Calculated properties

At the r2SCAN level, MoSiO4 (Cmmm) (on the lattice of MoGeO4) shows a net moment of 0.0 μB/atom.
According to r2SCAN, CaMnAsBi (I4/mmm) has a net moment of 0.0 μB/atom.